We ran HSE06 (VASP, layers: 4) on O$_{2}$/Al(111) with 3/8 ML coadsorbed oxygen (beside the pair) and found that its O2 dissociation barrier is 0.05 eV, its O2 dissociative adsorption energy is -9.98 eV and its work function before O2 arrives is 3.99 eV.

We ran HSE06 (VASP) on O$_{2}$/Ti(0001) (clean surface) and found that its O2 dissociation barrier is 0.00 eV, its O2 dissociative adsorption energy is -12.84 eV and its work function before O2 arrives is 4.65 eV.

We ran BEEF-vdW (Quantum ESPRESSO) on O$_{2}$ on 1 ML Pd/Au(111) at an oxygen coverage of 1/4 ML and found that its O2 dissociation barrier is 0.78 eV, its O2 dissociative adsorption energy is -1.33 eV and its work function before O2 arrives is 5.88 eV.

We ran BEEF-vdW (VASP, free layers: 3, k points: 12, layers: 6, spin orbit: False) on O$_{2}$ on bare Mo_ML/W(110) and found that its O2 dissociation barrier is 0.00 eV, its O2 dissociative adsorption energy is -7.91 eV and its work function before O2 arrives is 4.68 eV.

We ran r²SCAN (our DFT code, free layers: 2, k points: 12, layers: 4) on O$_{2}$ on Rh(111) precovered with 1/2 ML O under -2% strain and found that its O2 dissociation barrier is 0.57 eV, its O2 dissociative adsorption energy is -1.28 eV and its work function before O2 arrives is 6.37 eV.

When O$_{2}$ on Pt(111) with 3/8 ML of preadsorbed O away from the pair is calculated with r²SCAN (VASP, free layers: 2, k points: 12, layers: 4, spin orbit: False), the O2 dissociation barrier is 0.53 eV, the O2 dissociative adsorption energy is -0.52 eV and the work function before O2 arrives is 6.00 eV.

When O$_{2}$ on Ru(0001) precovered with 3/4 ML O under +2% strain is calculated with r²SCAN (our DFT code), the O2 dissociation barrier is 0.03 eV, the O2 dissociative adsorption energy is -3.92 eV and the work function before O2 arrives is 6.36 eV.

We ran r²SCAN (our DFT code) on O2 on Os(0001), with oxygen at 3/8 ML, away from the pair and found that its O2 dissociation barrier is 0.00 eV, its O2 dissociative adsorption energy is -4.05 eV and its work function before O2 arrives is 5.47 eV.

We ran HSE06 (our DFT code) on O$_{2}$ on Co(0001) with 3/8 ML of preadsorbed O away from the pair and found that its O2 dissociation barrier is 0.17 eV, its O2 dissociative adsorption energy is -1.53 eV and its work function before O2 arrives is 6.25 eV.

When O2 on Re(0001), bare is calculated with BEEF-vdW (VASP), the O2 dissociation barrier is 0.00 eV, the O2 dissociative adsorption energy is -6.76 eV and the work function before O2 arrives is 5.25 eV.

We ran PET-MAD (a learned potential) on the O$_{2}$/Nb(110) system at 1/4 ML O precoverage and found that its O2 dissociation barrier is 0.00 eV and its O2 dissociative adsorption energy is -11.37 eV.

When O$_{2}$/Mo(110) with 3/8 ML coadsorbed oxygen (beside the pair) is calculated with BEEF-vdW (VASP, free layers: 2, k points: 12, layers: 4), the O2 dissociation barrier is 0.00 eV, the O2 dissociative adsorption energy is -6.65 eV and the work function before O2 arrives is 5.23 eV.

We ran r²SCAN (our DFT code) on O$_{2}$ on a one-atom-thick Pt overlayer on Ir(111) with 3/8 ML of O adatoms at sites neighboring the pair and found that its O2 dissociation barrier is 0.83 eV, its O2 dissociative adsorption energy is 0.65 eV and its work function before O2 arrives is 6.17 eV.

We ran r²SCAN (our DFT code, free layers: 2, k points: 12, layers: 4) on O$_{2}$ on Pd(111) with 3/8 ML of preadsorbed O away from the pair and found that its O2 dissociation barrier is 0.60 eV, its O2 dissociative adsorption energy is -0.56 eV and its work function before O2 arrives is 6.07 eV.

We ran BEEF-vdW (VASP, free layers: 2, k points: 12, layers: 4) on the O$_{2}$/Ta(110) system at 1/2 ML O precoverage and found that its O2 dissociation barrier is 0.00 eV, its O2 dissociative adsorption energy is -8.14 eV and its work function before O2 arrives is 5.09 eV.

When O2 on a monolayer of Ag on Pt(111), bare is calculated with the mean of r²SCAN and BEEF-vdW, the O2 dissociation barrier is 1.25 eV, the O2 dissociative adsorption energy is 0.09 eV and the work function before O2 arrives is 4.79 eV.